We ran CCSD(T)//PBE0-D3(BJ) on the gas-phase reaction WEt6 + NH3 → WEt5(NH2) + C2H6 (remark: not checked against measurements; the barrier from the reactants' complex may be much higher) and found that its enthalpy of activation, ΔH‡, at T = 298 K for a single step, with separated reactants as the zero of enthalpy is 73.7 kJ/mol. When gaseous Hf(NMe2)3(OEt) is calculated with PBE0-D3(BJ), the Hf-L bond length (L bound through N) is 2.032 Å, the Hf-L bond length (L bound through O) is 1.931 Å, the central Hf atomic charge from intrinsic atomic orbitals is 1.41 e and the Bader partial charge on the Hf centre is 2.50 e. When an O atom (bonded to 2 Ga and 1 Zn; 3.41 Å from the defect) at an O vacancy holding one H (charge -1; as H on metal; the missing O was bonded to 1 In and 3 Zn; nearest metals In at 1.6 Å, In at 1.8 Å, Zn at 2.0 Å, Zn at 3.6 Å and In at 3.9 Å) in amorphous InGaZnO4 (cooled at 270 K/ps) is calculated with DFT (r2SCAN) (remark: such values missed their lab check; a learned potential made the glass; metals trap two of the electrons, and in HSE06 such forms are almost never as stable as charge +1; includes a lasting rearrangement of the glass), the ¹⁷O quadrupole coupling constant (C_Q) is 5.61 MHz and the electric field gradient asymmetry parameter is 0.15. We ran transition-state theory on optB88-vdW//r2SCAN+rVV10 on the reaction [S]* + SiH2I2 → I* + [S]SiH2I* at a full inhibitor layer of butanethiol (bound by BuSH → C4H9* + S* + ½ H2; 2.7 per nm²) on clean W(110) surface (1.48 nm² cell, gas at 10 Pa) (remark: not checked against measurements; the product can fall back, so it assumes a further step that takes 1 s; with estimated vibrations) and found that its common logarithm of the net per-site reaction rate in s⁻¹ at 250 °C, competition from other reactions ignored is -9.1, its common logarithm of the net per-site reaction rate in s⁻¹ at 400 °C, competition from other reactions ignored is -10.1 and its common logarithm of the net per-site reaction rate in s⁻¹ at 550 °C, competition from other reactions ignored is -10.7.